Relaxed structures from a DFT study of interstitial H at the Ga core of the Frank partial of vacancy type in GaAs (F-43m)

They can include metastable forms and reference structures, such as a clean host or a free molecule. Learned potentials proposed many of the starting structures, and made any amorphous part.

The defect in the dipole's cell (As308Ga308H, net moment 1 μB), relaxed in r2SCAN:
617
Lattice="21.3215 -21.2769 -1.8854 20.0624 21.2769 1.9412 0 0 16.0337" pbc="T T T"
As 23.968 -11.871 0.05
Ga 26.287 -11.034 0.027
As 26.291 -8.575 0.03
Ga 28.535 -7.594 0.002
As 33.079 -7.483 0.019
Ga 7.862 -6.636 0.044
Ga 35.271 -6.266 0.049
As 28.487 -5.182 -0.005
Ga 24.019 -4.522 0.037
As 7.911 -4.167 0.032
Ga 30.555 -3.909 0.016
Ga 10.275 -3.614 -0.031
Ga 3.349 -2.955 0.03
As 24.168 -2.091 0.03
Ga 26.469 -1.225 -0.026
As 3.494 -0.47 0.042
As 37.706 -0.353 0.05
As 19.104 -18.341 0.091
Ga 21.49 -17.578 0.094
As 21.582 -15.114 0.073
Ga 23.938 -14.335 0.06
Ga 16.959 -14.08 0.078
As 17.008 -11.618 0.071
Ga 19.353 -10.937 0.065
Ga 12.429 -10.395 0.078
As 19.384 -8.488 0.064
As 12.444 -7.941 0.09
Ga 21.706 -7.743 0.053
Ga 14.814 -7.385 0.06
As 21.718 -5.298 0.054
As 14.847 -4.954 0.063
Ga 17.194 -4.324 0.07
As 35.272 -3.738 0.051
Ga 37.631 -2.85 0.056
As 17.255 -1.907 0.095
Ga 19.574 -1.172 0.077
Ga 12.7 -0.593 0.097
Ga 14.958 2.118 0.219
Ga 29.965 -1.655 0.591
As 12.602 1.738 0.871
Ga 9.47 7.566 1.787
As 7.357 6.184 1.938
As 14.092 7.654 1.923
As 9.528 10.023 1.876
As 16.306 11.026 1.95
Ga 11.688 11.311 1.903
Ga 27.456 -14.289 2.034
As 27.47 -11.787 2.04
Ga 29.679 -10.621 2.014
As 29.748 -8.161 2.03
Ga 25.151 -7.76 2.039
Ga 31.909 -6.851 2.04
As 25.15 -5.308 2.042
Ga 27.414 -4.39 2.025
As 31.885 -4.384 2.039
As 4.501 -3.833 2.032
Ga 6.89 -3.164 2.034
Ga 34.019 -2.968 2.046
As 27.716 -1.956 2.03
H 30.899 -1.605 2.03
Ga 23.047 -1.254 2.048
As 7.169 -0.65 2.023
As 34.044 -0.295 2.04
Ga 4.809 0.319 2.021
Ga 31.906 1.136 2.03
As 23.002 1.176 2.045
Ga 25.312 1.942 2.031
As 4.966 2.82 2.01
Ga 7.373 3.608 2.018
As 32.187 3.584 2.022
Ga 34.571 4.074 2.024
As 25.312 4.353 2.022
As 18.541 4.524 2.044
Ga 27.657 4.926 2.02
Ga 20.83 5.302 2.026
As 34.668 6.552 2.013
As 27.726 7.362 2.004
As 20.847 7.742 1.993
Ga 30.102 7.876 2.008
Ga 23.162 8.478 1.996
Ga 16.338 8.584 1.963
As 30.122 10.332 1.999
As 23.187 10.922 1.982
Ga 25.526 11.605 1.988
Ga 18.611 11.867 1.964
As 25.56 14.053 1.978
As 18.634 14.323 1.955
Ga 20.974 15.106 1.966
As 21.041 17.565 1.959
As 22.677 -18.406 2.102
Ga 17.936 -17.487 2.094
As 25.116 -15.146 2.067
As 18.064 -15.006 2.081
Ga 20.424 -14.273 2.078
As 20.48 -11.809 2.068
As 13.548 -11.323 2.072
Ga 22.815 -11.04 2.057
Ga 15.901 -10.706 2.075
As 22.842 -8.582 2.054
As 15.924 -8.257 2.076
As 8.955 -7.561 2.055
Ga 18.273 -7.615 2.069
Ga 11.306 -6.958 2.065
As 18.3 -5.179 2.073
As 11.322 -4.475 2.071
Ga 20.616 -4.447 2.061
Ga 13.732 -4.111 2.067
As 20.723 -2.013 2.063
As 13.708 -1.717 2.076
Ga 16.087 -1.074 2.083
Ga 38.949 0.455 2.051
As 16.26 1.318 2.095
Ga 18.528 2.094 2.063
Ga 13.994 5.26 2.127
As 11.57 4.742 2.536
As 12.745 1.499 3.385
Ga 29.962 -1.654 3.467
As 10.848 6.878 3.662
Ga 12.896 8.273 3.906
As 12.89 10.707 3.923
As 15.144 14.248 3.943
As 17.497 17.599 3.948
As 19.967 20.878 3.949
Ga 26.274 -11.033 4.045
As 26.282 -8.572 4.048
As 12.446 -7.93 4.046
Ga 28.512 -7.56 4.03
As 35.272 -3.739 4.047
Ga 3.349 -2.958 4.028
Ga 19.573 -1.166 4.05
As 3.499 -0.474 4
Ga 1.16 0.398 3.996
Ga 35.353 0.515 4.023
As 30.572 0.594 4.024
Ga 21.871 2.015 4.048
Ga 15.042 2.113 4.028
As 8.552 2.614 4.045
As 35.617 3.055 4.031
Ga 3.746 3.653 3.995
As 28.746 4.124 4.048
As 21.92 4.451 4.036
Ga 31.13 4.512 4.05
Ga 24.229 5.186 4.042
Ga 17.434 5.348 4.046
As 31.21 6.965 4.024
Ga 33.578 7.495 4.022
As 24.274 7.619 4.001
As 17.439 7.78 3.987
Ga 26.613 8.275 3.988
Ga 19.736 8.587 3.997
As 26.64 10.711 3.987
As 19.747 11.035 3.975
Ga 29.013 11.256 4.001
Ga 15.129 11.771 3.952
Ga 22.074 11.797 3.982
As 22.117 14.254 3.972
Ga 24.47 14.97 3.983
Ga 17.462 15.131 3.956
Ga 19.866 18.401 3.957
As 19.105 -18.342 4.102
Ga 21.491 -17.581 4.107
As 21.58 -15.118 4.085
Ga 23.935 -14.339 4.075
Ga 16.944 -14.101 4.082
As 23.96 -11.874 4.063
As 17.001 -11.635 4.075
Ga 19.348 -10.945 4.073
Ga 12.435 -10.385 4.061
As 19.382 -8.494 4.07
Ga 21.706 -7.748 4.06
As 33.084 -7.496 4.054
Ga 14.812 -7.365 4.085
Ga 7.854 -6.632 4.059
Ga 35.272 -6.268 4.059
As 21.72 -5.302 4.062
As 28.475 -5.159 4.062
As 14.838 -4.928 4.094
Ga 24.022 -4.526 4.054
Ga 17.19 -4.321 4.076
As 7.896 -4.16 4.063
Ga 30.553 -3.904 4.057
Ga 37.63 -2.848 4.061
As 24.169 -2.095 4.063
As 17.255 -1.903 4.065
Ga 26.471 -1.233 4.096
Ga 12.706 -0.786 4.134
As 37.705 -0.351 4.052
Ga 8.243 0.113 4.147
As 26.408 1.148 4.051
As 19.568 1.264 4.091
As 15.171 4.506 4.088
Ga 10.264 -3.638 4.176
Ga 11.026 3.089 4.25
As 10.349 -1.22 4.815
Ga 28.611 1.833 4.813
Ga 9.556 7.323 5.786
As 9.594 9.87 5.83
As 7.345 6.146 5.901
As 13.995 7.523 5.94
Ga 11.688 11.288 5.935
Ga 27.49 -14.31 6.047
As 27.485 -11.804 6.036
Ga 29.713 -10.67 5.954
As 29.768 -8.192 6.002
Ga 31.887 -6.796 6.04
As 4.465 -3.848 6.041
Ga 22.984 -1.263 6.048
As 34.129 -0.334 6.045
Ga 4.662 0.34 6.03
Ga 31.944 0.886 6.04
Ga 25.233 1.902 6.049
As 4.949 2.822 5.999
As 32.157 3.427 6.035
Ga 7.372 3.6 6.017
Ga 34.528 4.03 6.035
As 25.346 4.336 6.031
Ga 27.674 5.06 6.028
Ga 20.812 5.292 6.04
As 34.65 6.518 6.027
As 27.71 7.46 6.015
As 20.858 7.735 5.997
Ga 30.104 7.896 6.021
Ga 16.251 8.516 5.981
Ga 23.17 8.48 6.001
As 30.128 10.348 6.011
As 23.187 10.923 5.988
As 16.281 10.979 5.962
Ga 25.53 11.587 5.996
Ga 18.59 11.844 5.975
As 25.558 14.041 5.99
As 18.624 14.307 5.963
Ga 20.966 15.097 5.972
As 21.039 17.56 5.962
As 22.689 -18.405 6.114
Ga 17.931 -17.49 6.102
As 25.134 -15.147 6.075
As 18.055 -15.01 6.09
Ga 20.415 -14.277 6.086
As 20.472 -11.814 6.078
As 13.532 -11.313 6.078
Ga 22.806 -11.045 6.067
Ga 15.894 -10.728 6.079
As 22.832 -8.589 6.066
As 15.92 -8.283 6.076
Ga 25.138 -7.767 6.055
As 8.968 -7.567 6.062
Ga 18.265 -7.626 6.075
Ga 11.354 -7.087 6.077
As 25.129 -5.321 6.066
As 18.288 -5.192 6.077
As 11.407 -4.66 6.084
Ga 20.603 -4.458 6.064
Ga 27.377 -4.381 6.087
As 31.883 -4.275 6.055
Ga 13.742 -4.007 6.1
Ga 6.832 -3.164 6.064
Ga 34.066 -2.951 6.053
As 20.666 -2.025 6.064
As 13.854 -1.564 6.14
Ga 16.203 -1.031 6.082
As 6.921 -0.634 6.084
Ga 38.956 0.454 6.057
As 22.949 1.166 6.051
As 16.058 1.371 6.134
Ga 18.391 2.109 6.077
As 18.51 4.536 6.069
Ga 13.896 5.074 6.074
As 27.663 -1.971 6.152
As 12.107 3.429 6.383
As 10.381 -1.183 7.342
Ga 28.602 1.81 7.285
As 10.703 6.856 7.843
Ga 12.831 8.189 7.941
As 12.879 10.651 7.942
Ga 26.284 -11.042 8.045
Ga 28.536 -7.622 8.026
As 7.911 -4.166 8.049
Ga 10.275 -3.612 7.985
Ga 3.349 -2.955 8.047
Ga 29.499 -1.703 7.959
Ga 8.332 0.209 7.963
Ga 1.157 0.399 8.035
As 30.535 0.479 8.026
As 26.389 1.12 8.045
As 8.583 2.821 8.045
As 35.614 3.044 8.039
Ga 3.766 3.653 8.005
As 28.732 4.113 8.015
As 21.923 4.451 8.039
Ga 31.12 4.478 8.023
Ga 24.229 5.19 8.014
As 31.205 6.94 8.02
Ga 33.566 7.495 8.025
As 24.268 7.622 8.012
As 17.448 7.778 7.982
Ga 26.608 8.275 8.033
Ga 19.742 8.583 7.991
As 26.636 10.709 8.012
As 19.748 11.031 7.98
Ga 29.007 11.255 8.012
Ga 15.112 11.756 7.958
Ga 22.072 11.793 7.989
As 15.141 14.241 7.953
As 22.108 14.247 7.98
Ga 24.457 14.96 7.987
Ga 17.461 15.128 7.964
As 17.5 17.6 7.953
Ga 19.874 18.403 7.964
As 19.991 20.881 7.956
As 19.103 -18.342 8.108
Ga 21.489 -17.579 8.11
As 21.579 -15.117 8.089
Ga 23.936 -14.338 8.077
Ga 16.939 -14.105 8.094
As 23.965 -11.876 8.067
As 16.994 -11.639 8.087
Ga 19.34 -10.952 8.082
Ga 12.426 -10.401 8.094
As 26.287 -8.586 8.051
As 19.37 -8.503 8.08
As 12.441 -7.945 8.106
Ga 21.691 -7.759 8.071
As 33.071 -7.458 8.051
Ga 14.81 -7.389 8.076
Ga 7.861 -6.634 8.06
Ga 35.274 -6.26 8.068
As 21.691 -5.317 8.074
As 28.515 -5.219 8.05
As 14.841 -4.957 8.077
Ga 23.987 -4.543 8.067
Ga 17.188 -4.327 8.082
Ga 30.554 -3.874 8.06
As 35.28 -3.735 8.065
Ga 37.637 -2.851 8.071
As 24.04 -2.112 8.084
As 17.236 -1.909 8.101
Ga 26.308 -1.275 8.056
Ga 19.549 -1.171 8.074
Ga 12.703 -0.593 8.112
As 3.494 -0.47 8.059
As 37.71 -0.354 8.065
Ga 35.359 0.511 8.059
As 19.567 1.259 8.052
Ga 21.866 2.016 8.054
As 15.112 4.52 8.117
Ga 17.389 5.348 8.079
Ga 14.957 2.116 8.234
Ga 10.728 4.349 8.159
As 12.601 1.738 8.89
Ga 9.471 7.564 9.801
As 14.096 7.649 9.944
As 9.531 10.022 9.889
Ga 11.683 11.326 9.93
Ga 29.686 -10.633 10.03
As 29.759 -8.174 10.047
Ga 27.405 -4.376 10.041
As 4.502 -3.833 10.049
As 27.728 -1.95 10.047
As 7.171 -0.65 10.04
Ga 4.81 0.319 10.038
Ga 31.858 0.967 10.047
Ga 25.299 1.95 10.048
As 4.966 2.82 10.027
As 32.148 3.46 10.038
Ga 7.373 3.607 10.034
Ga 34.531 4.024 10.041
As 25.299 4.359 10.039
Ga 27.645 4.924 10.036
Ga 20.828 5.303 10.042
As 7.357 6.183 9.954
As 34.644 6.514 10.03
As 27.722 7.361 10.021
As 20.845 7.742 10.009
Ga 30.1 7.867 10.024
Ga 23.159 8.48 10.013
Ga 16.34 8.582 9.98
As 30.119 10.326 10.016
As 23.185 10.925 9.998
As 16.308 11.024 9.968
Ga 25.524 11.607 10.005
Ga 18.613 11.866 9.981
As 25.559 14.055 9.994
As 18.636 14.322 9.971
Ga 20.975 15.105 9.982
As 21.041 17.565 9.975
As 22.677 -18.407 10.119
Ga 17.933 -17.491 10.11
As 25.115 -15.148 10.083
As 18.058 -15.012 10.098
Ga 20.419 -14.278 10.094
Ga 27.456 -14.291 10.051
As 20.475 -11.815 10.085
As 27.471 -11.791 10.056
As 13.54 -11.336 10.087
Ga 22.811 -11.046 10.073
Ga 15.893 -10.718 10.091
As 22.836 -8.589 10.071
As 15.914 -8.267 10.092
Ga 25.145 -7.765 10.056
As 8.954 -7.56 10.071
Ga 18.261 -7.625 10.085
Ga 11.305 -6.958 10.081
Ga 31.885 -6.794 10.057
As 25.145 -5.316 10.059
As 18.28 -5.19 10.089
As 11.321 -4.474 10.087
Ga 20.592 -4.457 10.077
As 31.889 -4.27 10.055
Ga 13.731 -4.113 10.085
Ga 6.89 -3.163 10.051
Ga 34.059 -2.932 10.063
As 20.639 -2.02 10.08
As 13.706 -1.718 10.093
Ga 22.929 -1.243 10.065
Ga 16.084 -1.075 10.099
As 34.067 -0.308 10.057
Ga 38.949 0.455 10.068
As 22.983 1.183 10.061
As 16.258 1.316 10.11
Ga 18.526 2.093 10.08
As 18.539 4.523 10.06
Ga 13.995 5.256 10.146
As 11.57 4.743 10.553
As 12.747 1.499 11.405
As 10.847 6.881 11.679
Ga 12.896 8.274 11.923
As 12.892 10.709 11.94
Ga 28.511 -7.589 12.039
As 28.501 -5.196 12.04
Ga 30.553 -3.871 12.046
Ga 3.35 -2.958 12.046
As 24.042 -2.114 12.043
Ga 26.312 -1.281 12.048
As 3.499 -0.474 12.017
Ga 1.159 0.397 12.013
As 26.389 1.116 12.049
Ga 15.044 2.109 12.047
As 35.614 3.047 12.049
Ga 3.746 3.652 12.013
Ga 31.119 4.476 12.049
As 31.204 6.937 12.032
Ga 33.569 7.48 12.036
As 24.271 7.623 12.018
As 17.441 7.778 12.004
Ga 26.61 8.278 12.003
Ga 19.737 8.586 12.015
As 26.639 10.713 12.002
As 19.748 11.034 11.992
Ga 29.012 11.257 12.015
Ga 15.131 11.772 11.969
Ga 22.074 11.798 12
As 15.147 14.25 11.96
As 22.118 14.254 11.989
Ga 24.47 14.971 12
Ga 17.465 15.13 11.973
As 17.501 17.599 11.965
Ga 19.869 18.4 11.974
As 19.967 20.877 11.965
As 19.104 -18.342 12.119
Ga 21.491 -17.583 12.123
As 21.578 -15.119 12.101
Ga 23.934 -14.342 12.091
Ga 16.943 -14.104 12.1
As 23.958 -11.878 12.08
As 16.997 -11.639 12.092
Ga 19.343 -10.951 12.09
Ga 26.272 -11.041 12.06
Ga 12.434 -10.386 12.076
As 26.278 -8.583 12.061
As 19.373 -8.502 12.087
As 12.444 -7.932 12.062
Ga 21.695 -7.759 12.075
As 33.076 -7.471 12.056
Ga 14.81 -7.368 12.102
Ga 7.855 -6.632 12.076
Ga 35.275 -6.262 12.073
As 21.695 -5.317 12.076
As 14.833 -4.931 12.113
Ga 23.992 -4.544 12.057
Ga 17.185 -4.323 12.097
As 7.897 -4.159 12.08
As 35.28 -3.735 12.066
Ga 37.637 -2.85 12.08
As 17.237 -1.905 12.092
Ga 29.498 -1.7 12.14
Ga 19.549 -1.165 12.086
As 37.709 -0.353 12.07
As 30.537 0.479 12.069
Ga 35.358 0.513 12.055
As 19.561 1.266 12.112
Ga 21.862 2.019 12.068
As 8.554 2.615 12.063
As 28.732 4.106 12.055
As 15.174 4.501 12.105
As 21.915 4.454 12.056
Ga 24.224 5.192 12.059
Ga 17.436 5.345 12.064
Ga 10.265 -3.638 12.194
Ga 12.709 -0.786 12.154
Ga 8.245 0.114 12.165
Ga 11.029 3.09 12.268
As 10.351 -1.22 12.834
Ga 28.602 1.808 12.803
Ga 9.556 7.325 13.803
As 7.345 6.146 13.918
As 9.596 9.872 13.85
Ga 11.683 11.304 13.94
Ga 29.713 -10.668 13.975
As 29.768 -8.191 14.02
Ga 27.377 -4.377 14.018
As 27.668 -1.967 13.957
Ga 4.662 0.34 14.047
Ga 25.233 1.903 14.043
As 4.95 2.822 14.017
As 32.157 3.427 14.042
Ga 7.374 3.6 14.035
As 25.346 4.337 14.042
Ga 27.675 5.06 14.037
As 34.648 6.516 14.043
As 13.996 7.519 13.954
As 27.71 7.46 14.025
As 20.858 7.735 14.017
Ga 30.104 7.895 14.026
Ga 16.251 8.515 13.997
Ga 23.171 8.481 14.021
As 30.127 10.347 14.021
As 23.187 10.923 14.007
As 16.283 10.978 13.978
Ga 25.531 11.587 14.013
Ga 18.592 11.844 13.992
As 25.559 14.041 14.007
As 18.626 14.307 13.98
Ga 20.967 15.097 13.989
As 21.039 17.56 13.98
As 22.689 -18.405 14.131
Ga 17.933 -17.487 14.119
As 25.134 -15.147 14.092
As 18.059 -15.006 14.107
Ga 20.418 -14.275 14.103
Ga 27.491 -14.31 14.065
As 20.474 -11.812 14.095
As 27.486 -11.803 14.053
As 13.537 -11.303 14.094
Ga 22.808 -11.043 14.084
Ga 15.899 -10.722 14.096
As 22.833 -8.587 14.08
As 15.923 -8.278 14.094
Ga 25.139 -7.765 14.064
As 8.969 -7.568 14.078
Ga 18.268 -7.623 14.093
Ga 11.355 -7.088 14.094
Ga 31.888 -6.795 14.053
As 25.13 -5.32 14.06
As 18.29 -5.189 14.097
As 11.407 -4.66 14.102
Ga 20.604 -4.457 14.085
As 31.884 -4.275 14.05
Ga 13.742 -4.008 14.12
As 4.465 -3.848 14.059
Ga 6.832 -3.164 14.081
Ga 34.066 -2.952 14.071
As 20.667 -2.024 14.092
Ga 22.985 -1.263 14.079
Ga 16.204 -1.032 14.114
As 6.921 -0.635 14.101
As 34.13 -0.334 14.069
Ga 38.956 0.453 14.078
Ga 31.944 0.886 14.057
As 22.949 1.166 14.067
Ga 18.392 2.109 14.101
Ga 34.528 4.028 14.051
As 18.511 4.535 14.089
Ga 13.9 5.07 14.091
Ga 20.813 5.292 14.061
As 13.854 -1.565 14.164
As 16.059 1.37 14.155
As 12.107 3.432 14.403
Ga 28.611 1.835 15.276
As 10.38 -1.185 15.361
As 10.702 6.86 15.86
Ga 12.829 8.191 15.95
As 12.879 10.652 15.944
Ga 8.33 0.209 15.981
As 26.408 1.155 16.043
Ga 3.766 3.654 16.022
As 28.745 4.131 16.024
Ga 31.13 4.513 16.024
Ga 24.235 5.184 16.032
As 31.209 6.966 16.029
Ga 33.574 7.508 16.039
As 24.272 7.618 16.03
As 17.448 7.78 15.999
Ga 26.611 8.272 16.049
Ga 19.743 8.584 16.01
As 26.637 10.707 16.028
As 19.748 11.032 15.998
Ga 29.008 11.253 16.026
Ga 15.112 11.756 15.973
Ga 22.073 11.793 16.007
As 15.141 14.242 15.967
As 22.108 14.248 15.998
Ga 24.457 14.96 16.004
Ga 17.461 15.129 15.98
As 17.5 17.6 15.974
Ga 19.873 18.403 15.982
As 19.991 20.881 15.973
Ga 1.157 0.399 16.052
Ga 35.354 0.513 16.091
As 30.571 0.595 16.07
As 19.575 1.259 16.073
Ga 21.875 2.013 16.074
As 8.584 2.822 16.063
As 35.616 3.051 16.058
As 21.928 4.448 16.059
As 15.115 4.521 16.136
Ga 17.391 5.35 16.097
Ga 10.729 4.355 16.179
